Simulation summary

Calculations on a Ni interstitial defect (Ni_i) in hafnium silicate (HfSiO4) (space group I4_1/amd, #141) with HSE06 hybrid DFT (remark: a lower state may be missing; a further charge may be stable; the carriers may be the host's own; a charge may not be stable; this method missed its lab check) yield a minimum stable charge state of -4 e.

Calculations on an F atom (bonded to C) of intact adsorbed CF2 on (2×2)-O/Ru(0001) (0.25 ML, hcp hollow) (coverage 0.99 × 10¹⁴ cm⁻²) with r2SCAN on r2SCAN+rVV10 geometries (remark: at best metastable, as a reacted form is lower) yield a Q_Bader of F (ground state) of -0.66 e, a QTAIM charge of F in the presence of the core hole, including the hole's charge of 0.02 e and a core-hole-induced increase in the adsorbate's Bader electron count (overestimates CT) of 0.67.

With LC-ωPBE-D3(BJ)/SMD//B3LYP-D4, we obtain for the aqueous cleavage of the Si-O bond of SiF-O at a bridgehead of the cage Si(OSiH2O)3SiH (a cluster model of SiO2) by HF with H3O⁺ (1 M pre-complexed etchant, +3 explicit H2O, associative route) (remark: this method missed its lab check) a Gibbs energy of activation at 25 °C taken as the largest increase from the reactants or any preceding minimum of 70.3 kJ mol⁻¹ and a log10 of the Eyring rate constant per bond (s⁻¹) at 25 °C and 1 M preassociated etchant of 0.5.

Calculations on one Cl2 molecule in amorphous TiSi2O6 network (at one cell's bottleneck, in a ring of 4 Ti, 5 Si and 9 O atoms, centred 2.2 Å from the nearest atom of the undisturbed glass, closest contact Cl to O 2.61 Å) with r2SCAN+rVV10 (remark: a learned potential made the glass; bonds of the glass change; for the intact gas, which may also react with the glass; counted from a lower form of the glass; a lower path may be missing) yield a jump distance of 1.7 Å, a maximum displacement of any glass atom between the initial and final states of the hop of 0.9 Å, a single-jump Ea from the less stable side (coarser settings) of 0.66 eV and a single-jump Ea from the more stable side (coarser settings) of 0.95 eV.

Calculations on one S atom on defective freestanding ML h-BN (single V_B) (at the top of the permeation barrier) with r2SCAN+rVV10 yield an ω_max of the guest (harmonic, fixed sheet) of 578 cm⁻¹, a 2nd highest harmonic normal-mode frequency of the guest with all host atoms fixed of 532 cm⁻¹ and a guest-only harmonic frequency, 3rd highest mode (sheet fixed, imaginary shown negative) of -424 cm⁻¹.

Calculations on oxygen vacancy (V_O) close to the interface between amorphous ZrO2 and amorphous SiO2 (depth 4.0 Å from interface 2 into amorphous ZrO2, site bonded to 3 Zr, EF at VBM(a-ZrO2), relative to gas-phase O2 molecules) with HISS (remark: one site in one model; a nearby site is lower; a lower state of another sort isn't counted; a lower structure may be missing; not checked against measurements) yield a defect formation energy in charge state +2 of -1.23 eV.

With rev-vdW-DF2, we obtain for the band of the symmetric W-O stretch of O bonded to Mo and three W (one mode per cell) at the reacting site after the step MoO2Cl* → MoO2* + Cl* (earlier: MoO2Cl2 dissociates at its bond to Cl) on bare W(110) (1.1 nm² cell) (remark: other bonds also changed, which the equation doesn't show; the product may have lower forms) a ⟨d⟩ of the stretching bonds of 2.159 Å.

With r2SCAN meta-GGA, we obtain for Zn replacing C (Zn_C) in hafnium carbide (HfC) (space group Fm-3m, #225) (chemical-potential range limited by precipitation of the pure elements or by vacancies forming spontaneously, without other compounds as competing phases) (remark: not checked against measurements) a heat of solution of bulk zinc at the Hf-rich limit of 2.54 eV and a heat of solution of bulk zinc at the C-rich limit of 3.99 eV.